Computed values

- CGaNV3 [P-3m1, #164]: r2SCAN C 2p PDOS per atom integrated over occupied states 3.2, EF-referenced center of mass of the occupied C 2p partial DOS -4.75 eV, N 2p PDOS per atom integrated over occupied states 4.2, EF-referenced center of mass of the occupied N 2p partial DOS -6.07 eV
- LaCu2O4 [C2/c]: r2SCAN net magnetic moment μ 0.0 μB per atom
- CeRbSSe [R3m, #160]: r2SCAN+rVV10 Rb 4p PDOS per atom integrated over occupied states 6.0, centroid of the occupied Rb 4p PDOS (E_VBM = 0) -11.73 eV, Ce 5d PDOS per atom integrated over occupied states 1.7, Ce 4f PDOS per atom integrated over occupied states 1.2, centroid of the occupied Ce 4f PDOS (E_VBM = 0) -0.28 eV, Se 4p PDOS per atom integrated over occupied states 4.8
- FeLi2O8Rh3 [R-3m, #166]: r2SCAN+U Vzz(Rh) 3.79 ×10²¹ V/m², Rh quadrupolar asymmetry parameter ηQ 0.30
- Ba3Cu2Fe2O5Se2 [I4/mmm, #139]: r2SCAN Néel temperature 565 K, mean-field ordering temperature 1270 K, Weiss temperature -1440 K, bandwidth of spin-wave excitations 134 meV, maximum spin-wave velocity 47 km s⁻¹
- F2OSn2 [C2/m, #12], 119Sn Mössbauer spectrum: r2SCAN+rVV10 site-averaged isomer shift δIS (CaSnO3 or SnO2 reference) 3.21 mm/s
- Au4HgP10 [R3m, #160]: r2SCAN Au 5d PDOS per atom integrated over occupied states 9.6, EF-referenced center of mass of the occupied Au 5d partial DOS -4.52 eV, Hg 5d PDOS per atom integrated over occupied states 9.9, EF-referenced center of mass of the occupied Hg 5d partial DOS -7.21 eV, P 3p PDOS per atom integrated over occupied states 3.5, EF-referenced center of mass of the occupied P 3p partial DOS -4.54 eV
- LaCrO3 (lanthanum orthochromite) [R-3c, #167]: r2SCAN+U shifted to the HSE06 gap refractive index at 589 nm (E ⊥ c) 2.23, index of refraction along c at a wavelength of 589 nm 2.19
- Lu2MnO2Se2 [P-4m2, #115]: r2SCAN shifted to the HSE06 gap n(0) 2.43, high-frequency relative permittivity 5.91, real refractive index (589 nm) 2.57, birefringence in the long-wavelength limit 0.088, birefringence Δn at 589 nm 0.122, Abbe number 12
- AlCu4Ti [Cmmm, #65]: r2SCAN magnitude of CQ(Al) 3.15 MHz, max. NQR freq. (Al) 0.911 MHz
- Ti3Nb2In3 [Immm]: r2SCAN (ρλ)_max (worst transport axis) 40.6 ×10⁻¹⁶ Ω m²
- Al4Gd3O12Y [Pm, #6]: r2SCAN shifted to the HSE06 gap n(0) 1.90, high-frequency relative permittivity 3.62, real refractive index (589 nm) 1.92, birefringence in the long-wavelength limit 0.023, birefringence Δn at 589 nm 0.024, Abbe number 67
- C5Hf8 [R-3m, #166]: r2SCAN average partial charge on hafnium by Bader partitioning 1.43 e, average partial charge on carbon by Bader partitioning -2.28 e
- AsCoNi [P4/nmm, #129]: HSE06 calculated VBM–CBM gap 0.0 eV
- Zn (zinc metal) [P63/mmc, #194]: r2SCAN bulk modulus 69 GPa [experiment: Zn (hcp, P63/mmc): bulk modulus = 69.4 GPa (polycrystal, 293 K)]
- AsMn2Te [P-6m2, #187]: r2SCAN mean atoms-in-molecules (AIM) basin volume for Mn 12.7 Å³, mean atoms-in-molecules (AIM) basin volume for As 26.2 Å³, mean atoms-in-molecules (AIM) basin volume for Te 31.7 Å³
- Pt2SbSn [P-6m2, #187]: r2SCAN bulk modulus 144 GPa
- Mg4Au5Bi [P4/mmm]: r2SCAN Fermi-level density of states g(EF) in the presence of SOC 0.26 per eV per atom
- In9Sn2Bi [P4/mmm]: r2SCAN g(EF) 0.44 per eV per atom
- C6H4CuNO2 [Fdd2, #43]: HSE06 calculated VBM–CBM gap 2.2 eV
- SrBe2Si2O7 [Pmn21]: r2SCAN distance to the convex hull 0.0 meV atom⁻¹, cohesion energy 6.35 eV atom⁻¹, density 3.56 g/cm^3
- V4Mn5Fe [P4/mmm]: r2SCAN vanadium 3d density of states at the Fermi energy per eV per vanadium atom 0.56, manganese 3d density of states at the Fermi energy per eV per manganese atom 0.38, iron 3d density of states at the Fermi energy per eV per iron atom 1.13
- Fe9Ge [C2/m, #12]: r2SCAN elastic modulus c11 269 GPa, elastic modulus c12 131 GPa, elastic modulus c13 119 GPa, elastic modulus c22 317 GPa, elastic modulus c23 72.6 GPa, elastic modulus c33 332 GPa
- C2Nb2Ta [R-3m, #166]: r2SCAN Vzz(Ta) -5.38 ×10²¹ V/m², Ta quadrupolar asymmetry parameter ηQ 0.00, magnitude of CQ(Ta) 412 MHz, max. NQR freq. (Ta) 88.3 MHz, Vzz(Nb) -1.70 ×10²¹ V/m², Nb quadrupolar asymmetry parameter ηQ 0.00